Calculated properties

## Pb<sub>4</sub>SnS<sub>3</sub>Se<sub>2</sub> (Imm2), (100)-plane biaxial strain: -1%
evGW@r2SCAN results
calculated smallest direct gap: 0.254 eV

## LiTlCl<sub>2</sub> (Cmcm), (010)-plane biaxial strain: -3%
CHGNet 0.3.0 (machine-learned potential) results
volume: 26.3 Å³ per atom

## Y<sub>2</sub>Sc<sub>2</sub>InN<sub>5</sub> (R3m)
HSE06 hybrid DFT results
calculated smallest direct gap: 2.257 eV

## Cd<sub>2</sub>Ni<sub>3</sub>Si (R-3m)
PET-OMat-S (machine-learned potential) results
shear modulus (Hill average): 60.48 GPa
Young's modulus (Hill average): 158.4 GPa
elastic constant C11: 205.5 GPa
elastic constant C12: 95.32 GPa
elastic constant C13: 92.27 GPa
elastic constant C33: 285.9 GPa

## TiMoS<sub>2</sub>Te<sub>2</sub> (P-6m2)
r2SCAN+rVV10 results
density of states within about 0.2 eV of the Fermi level: 0.683 states/eV per atom
spin polarisation near the Fermi level: 25.45 %
largest spin moment on one atom: 0.114 μB

## La<sub>4</sub>N<sub>2</sub>Te<sub>3</sub> (C2/c)
DFT (PBEsol) results
energy of formation: -1.64 eV per atom

## Cd<sub>4</sub>ZnS<sub>3</sub>Te<sub>2</sub> (R3m)
HISS+SOC results
volume: 27.5 Å³ per atom

## MgFeF6 (R-3)
r2SCAN meta-GGA results
remark: doubtful: two programs disagree under PBEsol
net moment: 0.50 μB per atom

## Mg2Zn3CdS2Se4 (P1)
r2SCAN+SOC results
remark: doubtful: it includes the strain energy of another functional's geometry
energy of mixing from MgCd2SSe2 and MgZn2SSe2 in the Cmc21 structure: 3.975 meV/atom

## HgCd<sub>4</sub>S<sub>2</sub>Se<sub>3</sub> (R3m)
DFT (PBEsol) results
energy of formation: -0.51 eV per atom

## Co3Si (Pm-3m), -0.75% biaxial strain in the (111) plane
TPSS results
calculated band gap: 0.00 eV
lab value: unstrained Co3Si (phase not stated): band gap = 0 eV (metallic, no gap)

## tribarium silicate (Ba<sub>3</sub>SiO<sub>5</sub>) (P-43m)
r2SCAN+D4 results
remark: doubtful
hole mass (harmonic mean over directions): 1.028 m_e